Calculated properties

We ran vdW-DF3-opt2 on Au2AsPO8 (space group P-4) and found that its calculated energy gap is 1.71 eV.
When the (100) surface of Zn2NBr (space group Pna21) (15.5 Å film) is calculated with PET-OMAD-S (machine-learned potential), the surface energy is 0.64 J/m2.
When the (100) surface of InMnF3 (space group Ama2) (8.1 Å film) is calculated with HSE (remark: not the ground state; doubtful: it includes the strain energy of another functional's geometry), the surface energy is 0.20 J/m2.
We ran HSE on the (110) surface of Ba5Mg (space group P4/mmm) (6.1 Å film) and found that its calculated energy gap is 0.00 eV.